Simulation summary

r²SCAN run on MnFeCo2B2 (space group Fmm2) finished: D_calc = 7.67 g cm⁻³, energy relative to competing phases = 111 meV atom⁻¹, cohesive energy per atom = 5.17 eV per atom, DOS(E_F) = 0.57 per eV per atom